crystal	system	method	calculated Eg (direct) [eV]	expt.
Mg1 O8 Sn6 Zn1	freestanding sheet	HSE06 hybrid DFT	3.657	-
aluminum nitride (AlN)	in the GaN lattice	mBJ	4.687	unstrained AlN (2H, P63mc): band gap = 6.2 eV (300 K)